formula	space group	theory	remark	total magnetic moment per atom [Bohr magnetons per atom]
La$_6$Ge$_2$RuS$_{14}$	P3	r²SCANh	-	0.00
NbW2B	P42/n	r²SCAN	-	0.00
TlYSe2	R-3m	HSE06+D3	-	0.00
Zn$_2$ScTi$_2$TaO$_{10}$	Pmmn	r²SCAN	-	0.00
Ti$_3$TaO$_2$	P$\bar{6}$m2	r²SCAN	-	0.00
RhZnAl$_2$	P$\bar{3}$m1	r²SCAN	-	0.00
Mg$_{11}$Zn$_4$TiS$_{16}$	P1	r²SCAN	the magnetic order is undecided	0.06
celestine (SrSO$_4$)	Pnma	r²SCAN	-	0.00